First-principles data

Compound, Symmetry, System, Method, Remark, Result
Mg4ZnS5, I4/m, -, DFT (PBE), doubtful, hole effective mass m_h* harmonically averaged over directions 0.892 m_0
rhombohedral ordered InTe0.5Se0.5, R3m, -, RPBE, -, calculated lowest direct band-gap energy E_dir 0.172 eV
ScGa2AlO6, R3, -, DFT (PBEsol), -, density 5.181 g/cm3; average nearest-neighbor distance 1.922 Å; a-axis lattice constant 5.021 Å; unit-cell parameter c 13.54 Å; Sc-site bond length averaged over the 6 nearest neighbours 2.113 Å
rhombohedral ordered Hg0.5Zn0.5Se, R3m, -, PET-OMAD-S (machine-learned potential), -, lowest ω_opt(Γ) (< 0 if imaginary) 31.30 cm^-1
trigonal ordered Ga0.125Al0.875N, P3m1, at 1.5 GPa, DFT (PBE), -, (V − V_0)/V_0 -0.768 %
Mo4S3Te5, Cm, -1.5% uniaxial strain along [100], r²SCAN+rVV10, -, energy relative to the unstrained structure 0.884 meV atom⁻¹; longitudinal stress in uniaxial tension (+) or compression (−) -0.723 GPa
orthorhombic MgPb, Pmma, -, revPBE, -, volume per atom 27.3 Å³ per atom
tetragonal Sr2H2ClBr, P4mm, +1.6% uniaxial strain along [100], HSE06@PBE, -, calculated lowest direct band-gap energy E_dir 5.038 eV
wurtzite Si0.5Ge0.5, P6_3mc, -, DFT (PBE), -, density 3.815 g/cm3; average nearest-neighbor distance 2.419 Å; a-axis lattice constant 3.943 Å; unit-cell parameter c 6.511 Å; minimum nearest-neighbour distance for Si 2.419 Å
monoclinic ordered Hf0.5Ti0.5N, C2/m, +1.6% biaxial strain in the (001) plane, r2SCAN meta-GGA, -, electronic density of states near the Fermi level (within about 0.2 eV) 0.415 states/eV per atom; energy relative to the unstrained structure 9.263 meV atom⁻¹; mean biaxial stress (tension positive) 8.643 GPa
trigonal YbGeP2, P3m1, at 1 GPa, DFT-LDA, -, calculated electronic band gap 0.00 eV
orthorhombic CaGe6N8, Imm2, -, PET-MAD-S 1.6 (machine-learned potential), -, volume per atom 13.7 Å³ per atom